1. hydroxylated anatase-phase TiO2(001) at a terminal OH density of 4.7 nm⁻², etch step HF(g) → F (on 1 Ti) + H (on 1 O) (HF splitting its H-F bond, starting over Ti and O), 1.28 nm² cell: HSE06-D3(BJ)//r2SCAN+rVV10 (remark: not checked against measurements) energy barrier from the adsorbed state 0.19 eV, relative energy of the transition state, with the separated reactants as zero -0.12 eV, reverse reaction barrier 0.35 eV
2. unpassivated, adsorbate-free Ge(001) surface, 2×1, reaction AsH2C(CH3)3(g) → AsHC(CH3)3* + H* (dissociative adsorption) at neighbouring atoms of two dimers in one row (bare Ge and bare Ge), 2.56 nm² cell: RPBE//r2SCAN+rVV10 (remark: r2SCAN+rVV10 missed its lab check on barriers) energy barrier measured from the adsorbed state 0.67 eV, ΔE‡ measured from the infinitely separated reactants 0.42 eV, Ea,rev 0.80 eV
3. wurtzite CoO(0001) with 5.7 bridging OH per nm² (a model of cobalt's native oxide), reaction MoF6 → MoF5* + F*, 1.40 nm² cell: optB88-vdW//r2SCAN+rVV10 (remark: r2SCAN+rVV10 missed its lab check on barriers; a higher saddle may lie on the way; a lower path may exist; includes a rearrangement of the surface; other bonds change too; the saddle may be that of another motion; this method nearly closes the oxide's gap) reaction barrier from the adsorbed state 0.31 eV
4. Si(111):H with one H per top Si, etch step (*Si)2SiF2 + H2O(g) → (*Si)SiF2(OH) + *SiH (H2O breaking the Si-Si back bond; once the site has reacted with 1 HF), 1.15 nm² cell: rev-vdW-DF2//r2SCAN+rVV10 (remark: r2SCAN+rVV10 missed its lab check on barriers) energy barrier from the adsorbed state 1.17 eV, relative energy of the transition state, with the separated reactants as zero 0.97 eV, reverse reaction barrier 1.61 eV, overall activation barrier (maximum energy increase from any state to a subsequent one) 1.17 eV
5. otherwise H-covered Si(110), reaction Si2H6(g) → SiH3* + SiH3* (dissociative adsorption; SiH3 goes to the Ge atom and SiH3 to the Si atom) at two bonded surface atoms (bare Si and bare Ge), 1.25 nm² cell: HSE06-D3(BJ)//r2SCAN+rVV10 (remark: r2SCAN+rVV10 missed its lab check on barriers) energy barrier measured from the adsorbed state 0.52 eV, ΔE‡ measured from the infinitely separated reactants -0.10 eV, Ea,rev 2.38 eV, effective energy barrier (largest climb from any state to any later state on the path) 0.52 eV
6. amorphous Si3N4 film surface with NH2 and NH site densities of 4.3 and 4.3 nm⁻², respectively, reaction AsH3 → AsH2* + H* (with the H going to the surface's N, opening one of the surface's Si-N bonds), 1.16 nm² cell: ωB97M-V//r2SCAN+rVV10 (remark: r2SCAN+rVV10 missed its lab check on barriers; its edge-sharing tetrahedra may be unusually reactive; one patch of a glass that a learned potential made; the slab has a lower form) reaction barrier from the adsorbed state 1.11 eV, transition-state level, with the zero of energy at the separated reactants 0.69 eV
7. amorphous Si2N2O terminated with 1.7 NH2, 3.4 OH and 3.4 NH groups per nm², etch step (*NH)(*O)SiF2 + HF(g) → (*O)SiF3···*NH2 (HF adding across the Si-N back bond; once the site has reacted with 1 HF), at the Si that starts bonded to F at 1.58, F at 1.60, O at 1.62 and N at 1.68 Å, 1.18 nm² cell: r2SCAN+rVV10 (remark: this method missed its lab check on barriers; a higher saddle may lie on the way; its edge-sharing tetrahedra may be unusually reactive; one patch of a glass that a learned potential made; one site of one small amorphous model; the surface is metastable, as it has a lower form) activation energy Ea with respect to the adsorbed reactant state 1.23 eV, transition-state energy minus the sum of the isolated reactant energies 0.40 eV, Ea,rev 0.90 eV
8. otherwise H-covered 4H-SiC(000-1), reaction C2H2(g) → C2H2* (addition to dangling bonds; one C atom bonds to the bare site) at a bare C atom, a neighbouring C bears H, 0.98 nm² cell: HSE06-D3(BJ)//r2SCAN+rVV10 with a ωB97M-V cluster correction (remark: r2SCAN+rVV10 missed its lab check on barriers) energy barrier measured from the adsorbed state 0.29 eV, ΔE‡ measured from the infinitely separated reactants 0.04 eV, Ea,rev 1.31 eV
9. OH-terminated α-cristobalite SiO2(101), 4.9 single SiOH/nm², reaction O-Hf(OEt)3* → O-HfH(OEt)2* + MeCH=O (β-hydride elimination; following O-H* + Hf(OEt)4 → O-Hf(OEt)3* + EtOH; the grafted Hf is bonded to one O and one OH of the surface), 1.63 nm² cell: RPBE//r2SCAN+rVV10 (remark: not checked against measurements; the saddle may be that of another motion) energy barrier 1.87 eV, energy barrier of the reverse surface reaction, from adsorbed products 0.19 eV, ΔE‡_overall, largest rise from any state to a subsequent one, desorption step included 2.00 eV
10. clean W(110), reaction WCl5 → WCl5* (between the inhibitors) at a full inhibitor layer of butanethiol (bound by BuSH → C4H9* + S* + ½ H2; 2.7 per nm²), 1.48 nm² cell: rev-vdW-DF2//r2SCAN+rVV10 (remark: not checked against measurements; the adsorbed precursor is ionized, so this holds only at about one per cell; the inhibitors move aside, over an unknown barrier; the top may be a constrained point on the way into the layer) reaction barrier from the adsorbed state 0.31 eV
11. Co(0001) with a terrace Cl density of 1.2 per nm², etch step *Co + *Cl → CoCl(g) (the Co is an adatom, and takes Cl from the terrace), 0.84 nm² cell: RPBE//r2SCAN+rVV10 (remark: not checked against measurements) reaction barrier 0.29 eV, transition-state energy relative to the adsorbed products 0.14 eV
12. clean TiN (100) facet, reaction MoCl5 → MoCl5* (between the inhibitors) at a full inhibitor layer of 1-hexyne (bound by BuCCH → C6H9* + ½ H2; 5.6 per nm²), 1.78 nm² cell: r2SCAN+rVV10 (remark: not checked against measurements; the adsorbed precursor is ionized, so this holds only at about one per cell; the inhibitors move aside, over an unknown barrier; the top may be a constrained point on the way into the layer) reaction barrier from the adsorbed state 0.80 eV
13. hydrogenated amorphous silicon, with 10% H (modelled as H12Si108), reaction Si-Si + H2 → Si-H + H-Si of one molecule with one Si-Si bond, mean over 3 typical bonds: PBE0-D3(BJ) on r2SCAN+rVV10 geometries (remark: barely checked against measurements; a learned potential made the glass; probably about 0.2 eV too low, to judge by coupled cluster on molecules) ΔE‡ relative to the molecule's lowest minimum beside the bond 1.97 eV
14. amorphous HfO2 surface bearing 6.7 OH groups per nm², reaction O-H* + Ru(EtCp)2 → O-Ru(EtCp)* + EtCpH (Ru(EtCp)2 = bis(ethylcyclopentadienyl)ruthenium), 1.19 nm² cell: r2SCAN+rVV10 (remark: this method missed its lab check on barriers; crowded by its periodic images; one patch of a glass that a learned potential made) reaction barrier from the adsorbed state 2.07 eV
15. fluorinated α-Al2O3(0001) with 15.3 F/nm², ligand transfer F* + SiCl4 → Cl* + SiFCl3, which hands Cl to a top Al atom (originally bonded to 3 O and 3 F), 1.37 nm² cell: rev-vdW-DF2//r2SCAN+rVV10 (remark: r2SCAN+rVV10 missed its lab check on barriers; a higher saddle may lie on the way; a surface atom is also pulled from its site) energy barrier from the adsorbed state 2.89 eV, relative energy of the transition state, with the separated reactants as zero 2.62 eV, transition-state energy relative to the adsorbed products 0.94 eV, max_(i<j) (Ej − Ei) along the reaction path, including desorption 2.89 eV
16. bare Mo(110), reaction C4H10O3P* + H2O → BuPO3H2 + OH* at a full inhibitor layer of butylphosphonic acid (bound by BuPO3H2 → PC4H10O3* + ½ H2; 5.9 per nm²), 1.54 nm² cell: r2SCAN+rVV10 (remark: this method missed its lab check on layers' densities and losses; a higher saddle may lie on the way; includes a rearrangement of the surface; other bonds change too) reaction barrier from the adsorbed state 0.72 eV
17. Zn2SiO4 glass, reaction Si-O + H2O → Si-OH + H-O of one molecule with one Si-O bond, at the bond with the lowest transition state found: PBE0-D3(BJ) on r2SCAN+rVV10 geometries (remark: barely checked against measurements; a learned potential made the glass; probably about 0.2 eV too low, to judge by coupled cluster on molecules; the search is unsure in glasses with a metal; the molecule may have easier ways to react; includes the molecule's move from another atom, where it may react more easily) ΔE‡ relative to the molecule's lowest minimum beside the bond 0.83 eV
18. clean Rh(111), reaction OMe* + H* → MeOH (ligand's removal by adsorbed hydrogen; following MeOH → OMe* + H*), 0.99 nm² cell: rev-vdW-DF2//r2SCAN+rVV10 (remark: not checked against measurements; its electronic state is in doubt; r2SCAN+rVV10's magnetism here may be an artefact) energy barrier 0.96 eV, energy barrier of the reverse surface reaction, from adsorbed products 0.83 eV
19. amorphous WO3 with 4.1 × 10¹⁴ OH/cm² (model of W native oxide), reaction EtOH → OEt* + H* (by O-H scission; EtOH = ethanol), 1.46 nm² cell: ωB97M-V//r2SCAN+rVV10 (remark: r2SCAN+rVV10 missed its lab check on barriers; one patch of a glass that a learned potential made) reaction barrier from the adsorbed state 1.24 eV, transition-state level, with the zero of energy at the separated reactants 0.36 eV
20. Cu2O(100) slab with 5.6 bridge-bonded OH per nm² (native Cu oxide model), reaction O-H* + MoCl5 → O-MoCl4* + HCl, 1.43 nm² cell: optB88-vdW//r2SCAN+rVV10 (remark: r2SCAN+rVV10 missed its lab check on barriers; a lower path may exist; an electron probably moves on adsorption; includes a rearrangement of the surface) reaction barrier from the adsorbed state 0.37 eV
21. a-InGaZnO4 slab with a surface OH concentration of 6.9 per nm², reaction O-H* + AlMe2(OiPr) → O-AlMe(OiPr)* + CH4 (first ligand exchange), 1.16 nm² cell: r2SCAN+rVV10 (remark: this method missed its lab check on barriers; one patch of a glass that a learned potential made; the saddle covers only part of the step) reaction barrier with respect to the adsorbed initial state 0.83 eV, energy of the activated complex with the isolated reactants taken as zero -2.20 eV, reverse energy barrier from the product state before desorption 1.78 eV
22. amorphous MoO3 with an OH density of 4.1 nm⁻², as a model of native Mo oxide, reaction Mo(cht)(CO)3 → Mo(cht)(CO)2* + CO (Mo(cht)(CO)3 = tricarbonyl(cycloheptatriene)molybdenum), 1.46 nm² cell: HSE06-D3(BJ)//r2SCAN+rVV10 (remark: r2SCAN+rVV10 missed its lab check on barriers; an electron probably moves on adsorption; from a constrained structure, not a true saddle; one patch of a glass that a learned potential made) reaction barrier from the adsorbed state 0.54 eV
23. ScF3(100) at its fivefold site, ligand transfer F* + Hacac → acac* + HF, which hands acac to a top Sc atom (originally bonded to 5 F), 1.62 nm² cell: RPBE//r2SCAN+rVV10 (remark: r2SCAN+rVV10 missed its lab check on barriers; a higher saddle may lie on the way; a lower path may exist) energy barrier from the adsorbed state 1.40 eV, relative energy of the transition state, with the separated reactants as zero 0.66 eV, transition-state energy relative to the adsorbed products 1.15 eV, max_(i<j) (Ej − Ei) along the reaction path, including desorption 1.40 eV
24. silicon-rich amorphous SiN:H network in which H makes up 13% of the atoms (Si52N56H16 cell), reaction Si-N + H2O → Si-OH + H-N of one molecule with one Si-N bond, at the bond with the lowest transition state found: PBE0-D3(BJ) on r2SCAN+rVV10 geometries (remark: barely checked against measurements; the glass is a bond-switching model; probably about 0.2 eV too low, to judge by coupled cluster on molecules) ΔE‡ relative to the molecule's lowest minimum beside the bond 0.43 eV